BaCoPtP2 (I-4m2)
functional: DFT (PBEsol)
lowest q = 0 optical phonon frequency ν_opt (minus sign if imaginary): 80.18 1/cm